Calculated properties

Crystal & Space group & Case & Functional & Remark & Result \\
\hline
Ba2IrNbO6 & Fm-3m & - & DFT (r2SCAN) & - & mean onsite force constant of the barium atoms 116 N/m; mean onsite force constant of the iridium atoms 492 N/m; mean onsite force constant of the niobium atoms 449 N/m; mean onsite force constant of the oxygen atoms 198 N/m \\
K2GeAs2 & Ibam & - & r2SCAN and r2SCAN+rVV10 & - & ωLO,max 274 1/cm \\
Li7O6Ta & R3 & - & DFT (r2SCAN) & - & isochoric specific heat capacity (298 K) 0.764 J/(g K) \\
glauberite sodium calcium sulfate & - & holes in the valence band & r2SCAN with spin–orbit coupling & The holes are so heavy that they may hop rather than move in bands, which the calculation assumes & Seebeck coefficient (1e+18 cm⁻³ doping, 600 K) 816 uV/K; Seebeck coefficient (1e+19 cm⁻³ doping, 600 K) 617 uV/K; Seebeck coefficient (1e+20 cm⁻³ doping, 600 K) 419 uV/K; Seebeck coefficient (1e+21 cm⁻³ doping, 600 K) 220 uV/K \\
ordered Zr0.5Ti0.5O2 & I4_1/a & conduction electrons & HSE06 with spin–orbit coupling & - & Seebeck coefficient (1e+18 cm⁻³ doping, 600 K) -795 uV/K; Seebeck coefficient (1e+19 cm⁻³ doping, 600 K) -597 uV/K; Seebeck coefficient (1e+20 cm⁻³ doping, 600 K) -399 uV/K; Seebeck coefficient (1e+21 cm⁻³ doping, 600 K) -204 uV/K \\
KNbS2 & P6_3/mmc & 600 K & DFT (r2SCAN) & - & median phonon mean free path for heat conduction 19 nm; median speed of heat-carrying phonons 2.9 km s⁻¹; median lifetime of heat-carrying phonons 6.4 ps \\
garnet-type Ca3O12Te2Zn3 & - & 300 K & DFT (r2SCAN) & - & 3rd-order/2nd-order force ratio in percent for thermal displacements with classical statistics 15; four-phonon share of heat-carrying phonon scattering in per cent 4; percent of lattice heat conduction due to interband phonon tunneling 18 \\
BaCuO7V2 & Pnma & 300 K & DFT (r2SCAN) & - & 50% thermal conductivity accumulation frequency at 100 nm grain size 64 1/cm; 90% thermal conductivity accumulation frequency at 100 nm grain size 309 1/cm \\
SrLaAlO4 (strontium lanthanum aluminate) & I4mm & - & DFT (r2SCAN) & signs depend on the cell's orientation & bare electronic contribution to r33 -0.83 pm/V; bare electronic contribution to r13 0.58 pm/V; bare electronic contribution to r51 0.57 pm/V \\
Sn2OF5 & C2/m & holes & HSE06 with spin–orbit coupling & - & highest power factor normalised by the relaxation time at 300 K 19 ×10¹⁰ W/(m K² s); highest power factor normalised by the relaxation time at 600 K 28 ×10¹⁰ W/(m K² s); highest power factor normalised by the relaxation time at 900 K 30 ×10¹⁰ W/(m K² s) \\
Ag2CaS2 & P-3m1 & holes in the valence band & r2SCAN with spin–orbit coupling & - & highest power factor normalised by the relaxation time at 300 K 17 ×10¹⁰ W/(m K² s); highest power factor normalised by the relaxation time at 600 K 44 ×10¹⁰ W/(m K² s); highest power factor normalised by the relaxation time at 900 K 70 ×10¹⁰ W/(m K² s) \\
CaF2 (calcium fluoride) & P4_2/mnm & - & DFT (r2SCAN) & - & root-mean-square displacement of Ca along one axis at 0 K 0.050 Å; root-mean-square displacement of F along one axis at 0 K 0.071 Å \\
ordered BaZr0.5Ti0.5O3 & Fm-3m & - & DFT (r2SCAN) & - & centre wavenumber of the strongest Raman band 779 1/cm; percentage of the total Raman spectral area in the strongest line 39; scattering efficiency of the strongest Raman line 13 ×10⁻⁹ per cm per sr; differential Raman cross section per unit volume summed over all lines 32 ×10⁻⁹ per cm per sr; mean optical dielectric constant 5.13 \\
KNdS4Si & P2_1 & - & r2SCAN and r2SCAN+rVV10 & - & static dielectric constant ε0 9.3 \\
Sr2MgCrN4 & Pmmn & holes & r2SCAN with spin–orbit coupling & The undoped crystal's own electrons and holes change the coefficient by 10 μV/K or more up to 10¹⁸ per cm³ at 900 K, and the second set's often at heavier doping and lower temperature too. Those values hang on the gap, and on giving electrons and holes the same relaxation time. r2SCAN usually makes a gap too narrow. HSE06 gives these bands a gap of 1.97 eV & Seebeck coefficient (1e+18 cm⁻³ doping, 900 K) 643 uV/K; Seebeck coefficient (1e+19 cm⁻³ doping, 900 K) 593 uV/K; Seebeck coefficient (1e+20 cm⁻³ doping, 900 K) 398 uV/K; Seebeck coefficient (1e+21 cm⁻³ doping, 900 K) 210 uV/K \\
chalcopyrite zinc germanium phosphide & - & 300 K & DFT (r2SCAN) & - & frequency ω at which the normalized cumulative κL reaches 50% 52 1/cm; frequency ω at which the normalized cumulative κL reaches 90% 106 1/cm \\
Ba3Gd4O9 & R32 & - & DFT (r2SCAN) & has imaginary modes; without LO-TO splitting & highest Γ-point phonon frequency 644 1/cm \\
AuI3Rb & C2/m & - & r2SCAN+rVV10 & - & root-mean-square displacement of Rb along one axis at 298 K 0.235 Å; root-mean-square displacement of Au along one axis at 298 K 0.158 Å; root-mean-square displacement of I along one axis at 298 K 0.194 Å \\
AsCaRb & P4/nmm & 300 K & r2SCAN+rVV10 & - & median group velocity of heat-carrying phonons along the direction of highest thermal conductivity 1.4 km s⁻¹; median relaxation time of heat-carrying phonons along the highest-κ direction 3.3 ps \\
Cl6CuSr2 & P2_1/c & - & r2SCAN+rVV10 & - & vibrational free energy F_vib at T = 50 K 27 meV/atom; vibrational free energy F_vib at T = 100 K 23 meV/atom; vibrational free energy F_vib at T = 200 K 1 meV/atom; vibrational free energy F_vib at T = 298 K -32 meV/atom; vibrational free energy F_vib at T = 600 K -175 meV/atom; vibrational free energy F_vib at T = 1000 K -425 meV/atom \\
BaPtSi & P2_13 & - & DFT (r2SCAN) & - & mean onsite force constant of the barium atoms 67 N/m; mean onsite force constant of the platinum atoms 152 N/m; mean onsite force constant of the silicon atoms 151 N/m \\
AsCuHfSi & P4/nmm & - & DFT (r2SCAN) & - & total DOS at the Fermi energy calculated with SOC 0.15 per eV per atom \\
Ba4BiOSb & I4mm & 600 K & r2SCAN+rVV10 & - & phononic part of the thermal conductivity for heat flow along the crystallographic a axis 0.77 W/m·K; phonon thermal conductivity along b 0.77 W/m·K; phonon thermal conductivity parallel to c 0.49 W/m·K \\
TeS2 (tellurium disulfide) & C2 & - & HSE06 with spin–orbit coupling & - & undoped thermopower at 900 K with ∇T along the direction of best electrical conduction 610 uV/K; Seebeck coefficient α without doping (second most conductive axis, T = 900 K) -30 uV/K; undoped Seebeck coefficient along the third-best conducting direction at 900 K 374 uV/K \\
AgGeLa3S7 & P6_3 & - & DFT (r2SCAN) & - & root-mean-square displacement of Ag along one axis at 298 K 0.113 Å; root-mean-square displacement of La along one axis at 298 K 0.088 Å; root-mean-square displacement of Ge along one axis at 298 K 0.085 Å; root-mean-square displacement of S along one axis at 298 K 0.094 Å \\
BaTi4O9 (barium tetratitanate) & Pmmn & conduction electrons & HSE06 with spin–orbit coupling & - & highest power factor normalised by the relaxation time at 300 K 6.7 ×10¹⁰ W/(m K² s); highest power factor normalised by the relaxation time at 600 K 14 ×10¹⁰ W/(m K² s); highest power factor normalised by the relaxation time at 900 K 19 ×10¹⁰ W/(m K² s) \\
FeAlF6 & R-3 & - & r2SCAN+U & - & root-mean-square displacement of Fe along one axis at 0 K 0.038 Å; root-mean-square displacement of Al along one axis at 0 K 0.043 Å; root-mean-square displacement of F along one axis at 0 K 0.060 Å \\
Mg2Pd & Fd-3m & - & DFT (r2SCAN) & - & ħω_p 4.4 eV; vF,rms 0.60 ×10⁶ m/s; logarithmic moment ωln of the Eliashberg function 15 meV; Allen–Dynes root-mean-square phonon frequency ω2 20 meV; λ⟨ω²⟩ 110 meV²; energy below which phonons contribute 50% of the EPC constant λ 14 meV \\
MgN4WZn2 & I-42m & - & DFT (r2SCAN) & - & cohesive energy with SOC 4.55 eV per atom \\
Co2N4Sr5 & P4/ncc & 300 K & DFT (r2SCAN) & - & 3rd-order/2nd-order force ratio in percent for thermal displacements with classical statistics 21; four-phonon share of heat-carrying phonon scattering in per cent 6; percent of lattice heat conduction due to interband phonon tunneling 15 \\
orthorhombic magnesium tin nitride & - & - & DFT (r2SCAN) & - & theoretical Eg of the non-polar reference phase 1.42 eV \\
SiO2 (silica) & I-42d & - & DFT (r2SCAN) & signs depend on the cell's orientation & piezoelectric constant e14 0.07 C/m2; piezoelectric constant e36 0.21 C/m2 \\